Calculated properties

* dissociative attachment process e + BiF2 → F + BiF⁻ in the gas phase: B2GP-PLYP-D3(BJ)//ωB97X-D3(BJ) (remark: not checked against measurements) thermodynamic energy threshold E_thr at 0 K 2.42 eV
* gas-phase dissociative ionization e⁻ + MgCl(OtBu) → MgCl + OtBu⁺ (rearranged) + 2 e⁻: B2GP-PLYP-D3(BJ)//ωB97X-D3(BJ) (remark: not checked against measurements) thermodynamic energy threshold E_thr at 0 K 9.97 eV
* the gas-phase ion-pair formation e⁻ + ZnH(SiMe3) → ZnH⁻ + SiMe3⁺ + e⁻: CCSD(T)//ωB97X-D3(BJ) (remark: not checked against measurements) thermodynamic energy threshold E_thr at 0 K 8.41 eV
* Fe(CO)2(PH3)⁻ formation from gaseous Fe(CO)3(PH3) by electron-induced dipolar dissociation with loss of CO⁺: PBE0-D3(BJ)//ωB97X-D3(BJ) (remark: not checked against measurements; the double hybrid and the other functionals disagree; a ground state's spin is unsure) thermodynamic energy threshold E_thr at 0 K 14.60 eV
* gas-phase dissociative electron attachment e⁻ + SnEt2Cl2 → SnEt2Cl⁻ + Cl: ωB97M-V//ωB97X-D3(BJ) (remark: not checked against measurements) thermodynamic energy threshold E_thr at 0 K 1.78 eV
* dissociative electron attachment to gas-phase RhCl2Br yielding Cl⁻ and RhClBr: r²SCAN-D4//ωB97X-D3(BJ) (remark: not checked against measurements; a ground state's spin is unsure) thermodynamic energy threshold E_thr at 0 K -1.19 eV
* the gas-phase dissociative electron attachment e⁻ + SiH2(OMe) → SiH2 + OCH3⁻: B2GP-PLYP-D3(BJ)//ωB97X-D3(BJ) (remark: not checked against measurements) thermodynamic energy threshold E_thr at 0 K 2.30 eV
* dissociative electron attachment to gas-phase AlFBr yielding Br⁻ and AlF: CCSD(T)//ωB97X-D3(BJ) (remark: not checked against measurements) thermodynamic energy threshold E_thr at 0 K -1.10 eV
* the gas-phase dissociative electron attachment e⁻ + Ti(iPr)(OMe)3 → Ti(OMe)3⁻ + iPr: B2GP-PLYP-D3(BJ)//ωB97X-D3(BJ) (remark: not checked against measurements) thermodynamic energy threshold E_thr at 0 K 2.25 eV
* the gas-phase dissociative electron attachment e⁻ + Ta(NtBu)Br3 → Ta(NtBu)Br2 + Br⁻: B2GP-PLYP-D3(BJ)//ωB97X-D3(BJ) (remark: not checked against measurements) thermodynamic energy threshold E_thr at 0 K 1.19 eV
* gas-phase ion-pair formation e⁻ + Zn(OH)(hfac) → Zn(hfac)⁺ + OH⁻ + e⁻, hfac: hexafluoroacetylacetonato: ωB97M-V//ωB97X-D3(BJ) (remark: not checked against measurements) thermodynamic energy threshold E_thr at 0 K 10.22 eV
* gas-phase DEA channel Si(NCO) + e⁻ → Si⁻ + NCO: ωB97M-V//ωB97X-D3(BJ) (remark: not checked against measurements) thermodynamic energy threshold E_thr at 0 K 3.43 eV
* gas-phase dissociative electron attachment e⁻ + Ta(O)H(OiPr)2 → TaH(OiPr)2 + O⁻: ωB97M-V//ωB97X-D3(BJ) (remark: not checked against measurements; a ground state's spin is unsure) thermodynamic energy threshold E_thr at 0 K 6.89 eV
* gas-phase dissociative electron attachment e⁻ + GeMe2(OMe) → GeMe2 + OCH3⁻: ωB97M-V//ωB97X-D3(BJ) (remark: not checked against measurements; a structure keeps a stray imaginary mode) thermodynamic energy threshold E_thr at 0 K 1.10 eV
* the gas-phase dissociative ionization e⁻ + ZrCl3(OMe) → ZrCl3 + OCH3⁺ (rearranged) + 2 e⁻: B2GP-PLYP-D3(BJ)//ωB97X-D3(BJ) (remark: not checked against measurements) thermodynamic energy threshold E_thr at 0 K 12.29 eV
* gas-phase ion-pair dissociation e⁻ + InH(OH) → In(OH)⁺ + H⁻ + e⁻: r²SCAN-D4//ωB97X-D3(BJ) (remark: not checked against measurements) thermodynamic energy threshold E_thr at 0 K 9.29 eV
* the gas-phase dissociative ionization e⁻ + SnCl3(OiPr) → SnCl3 + OiPr⁺ (rearranged) + 2 e⁻: r²SCAN-D4//ωB97X-D3(BJ) (remark: not checked against measurements) thermodynamic energy threshold E_thr at 0 K 8.60 eV
* gas-phase ion-pair formation e⁻ + TaCpCl4 → TaCl4⁺ + Cp⁻ + e⁻: B2GP-PLYP-D3(BJ)//ωB97X-D3(BJ) (remark: not checked against measurements) thermodynamic energy threshold E_thr at 0 K 8.39 eV
* gas-phase ion-pair dissociation e⁻ + Si2HCl5 → SiHCl2SiCl2⁺ + Cl⁻ + e⁻, parent molecule: pentachlorodisilane: r²SCAN-D4//ωB97X-D3(BJ) (remark: not checked against measurements) thermodynamic energy threshold E_thr at 0 K 8.48 eV
* the gas-phase dissociative electron attachment e⁻ + In(O)Me → InMe⁻ + O: ωB97M-V//ωB97X-D3(BJ) (remark: not checked against measurements) thermodynamic energy threshold E_thr at 0 K 3.18 eV
* gas-phase dissociative ionization e⁻ + AsH2(OMe) → AsH2 + OCH3⁺ (rearranged) + 2 e⁻: B2GP-PLYP-D3(BJ)//ωB97X-D3(BJ) (remark: not checked against measurements) thermodynamic energy threshold E_thr at 0 K 10.00 eV
* process SiHFBr2(g) + e⁻ → SiFBr2(g) + H⁺(g) + 2e⁻: PBE0-D3(BJ)//ωB97X-D3(BJ) (remark: not checked against measurements) thermodynamic energy threshold E_thr at 0 K 17.31 eV
* gas-phase dissociative ionization e⁻ + GeH3(SiMe3) → GeH2(SiMe3) + H⁺ + 2 e⁻: PBE0-D3(BJ)//ωB97X-D3(BJ) (remark: not checked against measurements) thermodynamic energy threshold E_thr at 0 K 16.95 eV
* process SnBrI(g) + e⁻ → SnI(g) + Br⁺(g) + 2e⁻: ωB97M-V//ωB97X-D3(BJ) (remark: not checked against measurements) thermodynamic energy threshold E_thr at 0 K 14.89 eV
* gas-phase dissociative ionization e⁻ + Mo(NtBu)2Cl2 → Mo(NtBu)Cl2⁺ + NtBu + 2 e⁻: B2GP-PLYP-D3(BJ)//ωB97X-D3(BJ) (remark: not checked against measurements; the double hybrid and the other functionals disagree) thermodynamic energy threshold E_thr at 0 K 12.84 eV
* the gas-phase dissociative ionization e⁻ + Pd(CO)2 → Pd(CO) + CO⁺ + 2 e⁻: ωB97M-V//ωB97X-D3(BJ) (remark: not checked against measurements) thermodynamic energy threshold E_thr at 0 K 15.47 eV
* gas-phase dissociative electron attachment e⁻ + cyclopentanone → C5H7O⁻ (SMILES O=C1[CH]CCC1) + H: PBE0-D3(BJ)//ωB97X-D3(BJ) (remark: not checked against measurements) thermodynamic energy threshold E_thr at 0 K 2.25 eV
* gas-phase dissociative ionization e⁻ + Al(OEt) → Al⁺ + OEt + 2 e⁻: r²SCAN-D4//ωB97X-D3(BJ) (remark: not checked against measurements; a structure keeps a stray imaginary mode) thermodynamic energy threshold E_thr at 0 K 10.93 eV
* gas-phase dissociative ionization e⁻ + OtBu → tBu + O⁺ + 2 e⁻, parent molecule: tert-butoxyl radical: ωB97M-V//ωB97X-D3(BJ) (remark: not checked against measurements; unsure, as CCSD(T) disagrees) thermodynamic energy threshold E_thr at 0 K 17.76 eV
* gas-phase dissociative electron attachment e⁻ + Mg(OH)(OEt) → Mg(OH)⁻ + OEt: B2GP-PLYP-D3(BJ)//ωB97X-D3(BJ) (remark: not checked against measurements; a structure keeps a stray imaginary mode) thermodynamic energy threshold E_thr at 0 K 2.99 eV
* the gas-phase dissociative ionization e⁻ + SiMe2(NCO) → SiMe(NCO)⁺ + CH3 + 2 e⁻: PBE0-D3(BJ)//ωB97X-D3(BJ) (remark: not checked against measurements) thermodynamic energy threshold E_thr at 0 K 10.69 eV
* gas-phase dissociative ionization e⁻ + SnMe3(OMe) → SnMe2(OMe)⁺ + CH3 + 2 e⁻: r²SCAN-D4//ωB97X-D3(BJ) (remark: not checked against measurements) thermodynamic energy threshold E_thr at 0 K 9.20 eV